{"formula": "Na2CeSb2S6", "sg": "C2/m", "xc": "r2SCAN+rVV10", "mean Bader charge (Na) [e]": 0.86, "mean Bader charge (Ce) [e]": 1.94, "mean Bader charge (Sb) [e]": 1.32, "mean Bader charge (S) [e]": -1.05}